DFT results

Calculations on the reaction HfCp(NMe2)3 → C11H22HfN3* + H* (by C-H scission; HfCp(NMe2)3 = (cyclopentadienyl)tris(dimethylamido)hafnium) at a full inhibitor layer of trimethoxy(phenyl)silane (bound by SiPh(OMe)3 → SiC9H13O3* + ½ H2; 1.3 per nm²), less one molecule per cell, on clean tungsten (110) surface (1.48 nm² cell, gas at 10 Pa) with transition-state theory on r²SCAN+rVV10 (remark: not checked against measurements; a spectator ligand has slipped on or left its metal; an unconfirmed saddle; with estimated vibrations) yield a log10 of the reverse rate constant in s⁻¹ at 250 °C of 1.4.

Calculations on the reaction O-H* + B2H6 → O-B2H5* + H2 on a-Al2O3 (7.2 OH/nm²) (1.11 nm² cell, gas at 10 Pa) with transition-state theory on r²SCAN+rVV10 (remark: this method missed its lab check on sticking probabilities; a higher saddle may lie on the way; one patch of a glass that a learned potential made; other bonds change too; the slab has a lower form) yield a log10 of the reverse rate constant in s⁻¹ at 250 °C of 0.5 and a log10 γ (γ = reaction probability per collision) at 250 °C of -6.0.

Calculations on the reaction CH3S* → CH3* + S* at a full inhibitor layer of methanethiol (bound by MeSH → CH3S* + ½ H2; 7.8 per nm²) on bare Mo(110) (1.54 nm² cell) with transition-state theory on optB88-vdW//r²SCAN+rVV10 (remark: r2SCAN+rVV10 missed its lab check on layers' densities and losses; the products may lie far above their lowest places) yield a log10 of the reverse rate constant in s⁻¹ at 250 °C of 5.2.

Calculations on the reaction C2H5S* → C2H5* + S* at a full inhibitor layer of ethanethiol (bound by EtSH → C2H5S* + ½ H2; 6.3 per nm²) on clean ruthenium (0001) surface (1.57 nm² cell) with transition-state theory on optB88-vdW//r²SCAN+rVV10 (remark: r2SCAN+rVV10 missed its lab check on layers' densities and losses; its electronic state is in doubt; the products may lie far above their lowest places) yield a log10 of the reverse rate constant in s⁻¹ at 250 °C of 5.5.

With transition-state theory on r²SCAN+rVV10, we obtain for the reaction MoF6 → MoF5* + F* at a full inhibitor layer of trimethoxy(propyl)silane (bound by Si(nPr)(OMe)3 + H* → SiC5H13O2* + CH4O; 2.8 per nm²), less one molecule per cell, on a-SiO2 (4.1 OH/nm²) (1.45 nm² cell, gas at 10 Pa) (remark: not checked against measurements; a product has no bond to the surface, and might desorb; an unconfirmed saddle; one patch of a glass that a learned potential made; the slab has a lower form; with estimated vibrations) a log10 of the reverse rate constant in s⁻¹ at 400 °C of 1.9.

Calculations on the reaction O-H* + MoCp2H2 → O-MoH2(C5H5)* + CpH (MoCp2H2 = bis(cyclopentadienyl)dihydridomolybdenum) on hydroxylated m-ZrO2(-111) slab carrying 4.5 bridging OH per nm² (1.33 nm² cell, gas at 10 Pa) with transition-state theory on r²SCAN+rVV10 (remark: this method missed its lab check on sticking probabilities) yield a log10 of the reverse rate constant in s⁻¹ at 250 °C of 7.3 and a log10 γ (γ = reaction probability per collision) at 250 °C of -9.9.

With transition-state theory on r²SCAN+rVV10, we obtain for the reaction [C2H5O]* + HfCl4 → Cl* + [C2H5O]HfCl3 at a full inhibitor layer of ethanol (bound by EtOH → C2H5O* + ½ H2; 5.4 per nm²), less one molecule per cell, on bare Co(0001) (1.47 nm² cell, gas at 10 Pa) (remark: not checked against measurements; from a constrained structure, not a true saddle; other bonds change too; the reference layer relaxed to a lower form; the top may be a constrained point on the way into the layer; with estimated vibrations) a log10 of the reverse rate constant in s⁻¹ at 250 °C of -4.0.

With transition-state theory on HSE06-D3(BJ)//r²SCAN+rVV10, we obtain for the reaction O-H* + Hf(NMe2)4 → O-Hf(NMe2)3* + HNMe2 (Hf(NMe2)4 = tetrakis(dimethylamido)hafnium) at a full inhibitor layer of methanethiol (bound by MeSH + OH* → CH3S* + H2O; 3.3 per nm²) on a-HfO2 (6.7 OH/nm²) (1.19 nm² cell, gas at 10 Pa) (remark: not checked against measurements; from a constrained structure, not a true saddle; one patch of a glass that a learned potential made; with estimated vibrations) a log10 of the reverse rate constant in s⁻¹ at 250 °C of 11.7 and a log10 γ (γ = reaction probability per collision) at 250 °C of 0.0.

Calculations on the reaction O-H* + HfCp(OMe)3 → O-Hf(C5H5)(OMe)2* + MeOH (HfCp(OMe)3 = (cyclopentadienyl)trimethoxohafnium) on wurtzite CoO(0001) with 5.7 bridging OH per nm² (a model of cobalt's native oxide) (1.40 nm² cell, gas at 10 Pa) with transition-state theory on rev-vdW-DF2//r²SCAN+rVV10 (remark: this method missed its lab check on sticking probabilities; this method nearly closes the oxide's gap) yield a log10 of the reverse rate constant in s⁻¹ at 250 °C of 12.0 and a log10 γ (γ = reaction probability per collision) at 250 °C of 0.0.

With transition-state theory on optB88-vdW//r²SCAN+rVV10, we obtain for the reaction Ru(EtCp)2 → C14H17Ru* + H* (by C-H scission, on the surface's metal atoms; Ru(EtCp)2 = bis(ethylcyclopentadienyl)ruthenium) at a full inhibitor layer of N,N-dimethylaniline (bound by PhNMe2 → C8H10N* + ½ H2; 2.2 per nm²) on clean TiN (100) facet (1.78 nm² cell, gas at 10 Pa) (remark: not checked against measurements; a higher saddle may lie on the way; with estimated vibrations) a log10 of the reverse rate constant in s⁻¹ at 250 °C of 6.3 and a log10 γ (γ = reaction probability per collision) at 250 °C of -25.6.

Calculations on the reaction O-H* + RuO4 → O-RuO3(OH)* on disordered RuO2 adlayer on Ru(0001) with surface OH coverage of 3.8 per nm² (model of native RuOx on Ru) (1.57 nm² cell, gas at 10 Pa) with transition-state theory on rev-vdW-DF2//r²SCAN+rVV10 (remark: this method missed its lab check on sticking probabilities; its electronic state is in doubt; one patch of a glass that a learned potential made; other bonds change too) yield a log10 of the reverse rate constant in s⁻¹ at 250 °C of 4.7.

Calculations on the reaction N-H* + MoCl5 → N-MoCl4* + HCl at a full inhibitor layer of benzoic acid (bound by PhCOOH + NH2* → C7H5O2* + NH3; 4.3 per nm²), less one molecule per cell, on a-Si3N4 with an areal density of 4.3 per nm² for NH2 and 4.3 per nm² for NH (1.16 nm² cell, gas at 10 Pa) with transition-state theory on HSE06-D3(BJ)//r²SCAN+rVV10 (remark: not checked against measurements; its edge-sharing tetrahedra may be unusually reactive; one patch of a glass that a learned potential made; the slab has a lower form; with estimated vibrations) yield a log10 of the reverse rate constant in s⁻¹ at 400 °C of 8.7 and a log10 γ (γ = reaction probability per collision) at 400 °C of -15.6.

Calculations on the reaction HfCp(NMe2)3 → C11H22HfN3* + H* (by C-H scission; HfCp(NMe2)3 = (cyclopentadienyl)tris(dimethylamido)hafnium) at a full inhibitor layer of 3-hexyne (bound by hexyne → C6H9* + ½ H2; 2.7 per nm²) on clean copper (111) surface (1.48 nm² cell, gas at 10 Pa) with transition-state theory on rev-vdW-DF2//r²SCAN+rVV10 (remark: not checked against measurements; a product has no bond to the surface, and might desorb; an unconfirmed saddle; the inhibitors move aside, over an unknown barrier; with estimated vibrations) yield a log10 of the reverse rate constant in s⁻¹ at 250 °C of 10.4.

Calculations on the reaction O-H* + Mo(NMe2)4 → O-Mo(NMe2)3* + HNMe2 (with further changes of bonds; Mo(NMe2)4 = tetrakis(dimethylamido)molybdenum) on amorphous Ta2O5 with 4.7 OH per nm² (1.27 nm² cell, gas at 10 Pa) with transition-state theory on HSE06-D3(BJ)//r²SCAN+rVV10 (remark: r2SCAN+rVV10 missed its lab check on sticking probabilities; a spin crossing wasn't calculated; its electronic state is in doubt; one patch of a glass that a learned potential made; other bonds change too; the path was followed in a higher electronic state; the slab has a lower form; with estimated vibrations) yield a log10 of the reverse rate constant in s⁻¹ at 250 °C of -16.2.

Calculations on the reaction Si(nPr)(OMe)3 → C6H15O3Si* + H* (by C-H scission; Si(nPr)(OMe)3 = trimethoxy(propyl)silane) on bare C54-phase TiSi2(001) (1.57 nm² cell, gas at 10 Pa) with transition-state theory on rev-vdW-DF2//r²SCAN+rVV10 (remark: this method missed its lab check on sticking probabilities; a lower, reacted state exists; the slab has a lower form; with estimated vibrations) yield a log10 of the reverse rate constant in s⁻¹ at 250 °C of 10.4 and a log10 γ (γ = reaction probability per collision) at 250 °C of -0.2.

Calculations on the reaction [C4H9S]* + MoCl5 → Cl* + [C4H9S]MoCl4 at a full inhibitor layer of butanethiol (bound by BuSH + OH* → C4H9S* + H2O; 2.7 per nm²), less one molecule per cell, on a-TiO2 (4.1 OH/nm²) (1.46 nm² cell, gas at 10 Pa) with transition-state theory on r²SCAN+rVV10 (remark: not checked against measurements; from a constrained structure, not a true saddle; in the adsorbed product the ligand only bridges to the surface; one patch of a glass that a learned potential made; the products lie above the transition state; with estimated vibrations) yield a log10 of the reverse rate constant in s⁻¹ at 400 °C of 12.8.